First-principles data

Crystal, Space group, Method, Result
C3H7BaN3O3S3, P21/c, r²SCAN+rVV10, ⟨q_Bader⟩(Ba) 1.65 e; ⟨q_Bader⟩(C) 0.82 e; ⟨q_Bader⟩(O) -1.25 e; ⟨q_Bader⟩(N) -1.29 e; ⟨q_Bader⟩(H) 0.58 e; ⟨q_Bader⟩(S) -0.18 e
C12H13Cl3O, P21, r²SCAN+rVV10, ⟨q_Bader⟩(C) 0.10 e; ⟨q_Bader⟩(H) 0.06 e; ⟨q_Bader⟩(O) -1.18 e; ⟨q_Bader⟩(Cl) -0.28 e
La2Rh3PtSn4, P-4m2, r²SCAN, ⟨q_Bader⟩(La) 1.62 e; ⟨q_Bader⟩(Rh) -1.04 e; ⟨q_Bader⟩(Pt) -1.16 e; ⟨q_Bader⟩(Sn) 0.26 e
Sb(SO4)(OH)·H2O, P21/c, r²SCAN+rVV10, ⟨q_Bader⟩(Sb) 2.15 e; ⟨q_Bader⟩(H) 0.65 e; ⟨q_Bader⟩(S) 4.05 e; ⟨q_Bader⟩(O) -1.36 e
dibarium silicate, Pnma, r²SCAN, ⟨q_Bader⟩(Ba) 1.61 e; ⟨q_Bader⟩(Si) 3.28 e; ⟨q_Bader⟩(O) -1.63 e
SrAgAu, P-6m2, r²SCAN, ⟨q_Bader⟩(Sr) 1.43 e; ⟨q_Bader⟩(Ag) -0.46 e; ⟨q_Bader⟩(Au) -0.97 e
ordered Hf1.5Zr2.5N, Ibam, r²SCAN, ⟨q_Bader⟩(Hf) 0.40 e; ⟨q_Bader⟩(Zr) 0.57 e; ⟨q_Bader⟩(N) -2.01 e
CsPuH2Cl8, P-1, r²SCAN+rVV10, ⟨q_Bader⟩(Cs) 0.89 e; ⟨q_Bader⟩(Pu) 2.28 e; ⟨q_Bader⟩(H) 0.35 e; ⟨q_Bader⟩(Cl) -0.48 e
Cs2KRh(CN)6, P21/c, r²SCAN, ⟨q_Bader⟩(Cs) 0.91 e; ⟨q_Bader⟩(K) 0.89 e; ⟨q_Bader⟩(Rh) 0.99 e; ⟨q_Bader⟩(C) 0.86 e; ⟨q_Bader⟩(N) -1.47 e
Cr(PO4)(OH), P-1, r²SCAN+U, ⟨q_Bader⟩(Cr) 2.18 e; ⟨q_Bader⟩(H) 0.64 e; ⟨q_Bader⟩(P) 3.89 e; ⟨q_Bader⟩(O) -1.34 e
Ce4NbO10, R-3m, r²SCAN+U, ⟨q_Bader⟩(Ce) 2.38 e; ⟨q_Bader⟩(Nb) 2.84 e; ⟨q_Bader⟩(O) -1.24 e
Sc4Sb2AsTe, P2/m, r²SCAN, ⟨q_Bader⟩(Sc) 1.60 e; ⟨q_Bader⟩(Sb) -1.61 e; ⟨q_Bader⟩(As) -1.80 e; ⟨q_Bader⟩(Te) -1.37 e